Computed values

compound & space group & case & functional & wire-grid extinction ratio at 365 nm [dB] & wire-grid transmittance at 365 nm [%] \\
\hline
Sc2MgIr2Sb2 & R-3m & - & Meep, on r2SCAN & 28.3 & 65 \\
Bi2SnS4 & Pnma & gap: HSE06, wavelength: 365, period: 100, width: 30, height: 150 & Meep, on r2SCAN with the gap of HSE06 & 62.4 & 57 \\
W2OsN & P-6m2 & - & Meep, on r2SCAN & 38.9 & 65 \\
WMoAl2B2 & Amm2 & - & Meep, on r2SCAN & 62.5 & 58 \\
MgNi3O7 & P-1 & - & Meep, on r2SCAN & 30.4 & 65 \\
2H-tungsten(IV) selenide & P6_3/mmc & - & Meep, on r2SCAN+rVV10 with the gap of HSE06 & 36.2 & 61 \\
MgAgSb (magnesium silver antimonide) & F-43m & - & Meep, on r2SCAN with the gap of HSE06 & 50.2 & 58 \\
LiCuO2 & R-3m & gap: G0W0, wavelength: 365, period: 100, width: 30, height: 150 & Meep, on r2SCAN+U with the gap of VASP's G0W0 from r2SCAN & 26.8 & 66 \\
MgV6O15 & Cm & - & Meep, on r2SCAN & 7.5 & 83 \\
Li4AgAuSb2 & P-4m2 & gap: HSE06, wavelength: 365, period: 100, width: 30, height: 150 & Meep, on r2SCAN & 49.6 & 60 \\
Pb3Se2S & P-3m1 & - & Meep, on r2SCAN+rVV10 with the gap of HSE06 & 43.4 & 65 \\
PaOs3B & Pm-3m & gap: HSE06, wavelength: 365, period: 100, width: 30, height: 150 & Meep, on r2SCAN & 51.9 & 56 \\
Hf4Pd5Sn4 & P-43m & - & Meep, on r2SCAN & 36.5 & 64 \\
half-Heusler HfPdSn & - & gap: G0W0, wavelength: 365, period: 100, width: 30, height: 150 & Meep, on r2SCAN with the gap of G0W0 from r2SCAN & 47.5 & 60 \\
LaRu3B2 & P6/mmm & - & Meep, on r2SCAN & 39.5 & 63 \\
MgV2Co3Sb3 & Imm2 & - & Meep, on r2SCAN with the gap of HSE06 & 44.5 & 62 \\
Ta2ReAu3 & P4/mmm & - & Meep, on r2SCAN & 46.0 & 61 \\
LaOs2B2 & Fddd & - & Meep, on r2SCAN & 36.2 & 63 \\
SrOs3RhB4 & Pc & gap: HSE06, wavelength: 365, period: 100, width: 30, height: 150 & Meep, on r2SCAN & 37.3 & 63 \\
Zr11VO24 & P1 & - & Meep, on r2SCAN+U with the gap of HSE06 & 0.1 & 96 \\
BaMgSn & P4/nmm & - & Meep, on r2SCAN & 33.7 & 67 \\
Sr2Nb5O9 & P4/mmm & - & Meep, on r2SCAN & 12.5 & 65 \\
Ag3SnGe3SiP6 & Fmm2 & - & Meep, on r2SCAN with the gap of HSE06 & 67.5 & 57 \\
ScIr3H & Pm-3m & - & Meep, on r2SCAN & 43.8 & 63 \\
Sc2TcRu & Fm-3m & - & Meep, on r2SCAN & 36.2 & 64 \\
ordered Hf0.75Ti0.25NiGe & Pm & - & Meep, on r2SCAN & 27.8 & 65 \\
CrRe4N3 & P-6m2 & gap: HSE06, wavelength: 365, period: 100, width: 30, height: 150 & Meep, on r2SCAN & 49.3 & 60 \\
RuTeSe & P2_13 & gap: own, wavelength: 365, period: 100, width: 30, height: 150 & Meep, on r2SCAN+rVV10 & 54.7 & 58 \\
NaLaAl4Si4 & P-3m1 & gap: HSE06, wavelength: 365, period: 100, width: 30, height: 150 & Meep, on PBEsol & 43.1 & 63 \\
AgSi2SbAs2 & Cmc2_1 & - & Meep, on r2SCAN with the gap of HSE06 & 47.2 & 60 \\
BiGeSe3 & R-3 & - & Meep, on r2SCAN with the gap of HSE06 & 47.4 & 57 \\
RuWO4 & P2_12_12 & - & Meep, on r2SCAN+U with the gap of HSE06 & 32.5 & 64 \\